| crystal | space group | case | theory | result |
|---|---|---|---|---|
| RuCo₃Ag | R3m | - | DFT-PBEsol | density of states within about 0.2 eV of the Fermi level 1.188 states/eV per atom; spin polarisation near the Fermi level -38.39 %; largest spin moment on one atom 1.666 μB |
| Pt₂Pd₂Co₅ | C2/m | - | DFT (LDA) | density of states within about 0.2 eV of the Fermi level 1.024 states/eV per atom; spin polarisation near the Fermi level -56.36 %; largest spin moment on one atom 1.775 μB |
| Mn4NiIn5 | P4/mmm | - | LAK | density of states within about 0.2 eV of the Fermi level 0.565 states/eV per atom; spin polarisation near the Fermi level -44.81 %; largest spin moment on one atom 3.968 μB |
| WPt6Ga | P4/mmm | - | DFT (LDA) | density of states within about 0.2 eV of the Fermi level 0.675 states/eV per atom |
| Pt5Al3 | Cmmm | - | TM | density of states within about 0.2 eV of the Fermi level 0.310 states/eV per atom |
| BaNiCu2 | R3m | +2% biaxial strain in the (0001) plane, other dimensions held | DFT-r2SCAN | density of states within about 0.2 eV of the Fermi level 0.549 states/eV per atom; mean Fermi velocity 5.130 10⁵ m/s; energy relative to the unstrained cell 8.867 meV/atom; mean in-plane stress, positive in tension 3.543 GPa |
| Ni₃Se | Cmcm | on the lattice of Pd3Se | AM05 | density of states within about 0.2 eV of the Fermi level 1.829 states/eV per atom; largest spin moment on one atom 0.000 μB |
| Y₂Hf₃N₄ | P3̄m1 | - | DFT-PBEsol | density of states within about 0.2 eV of the Fermi level 0.320 states/eV per atom |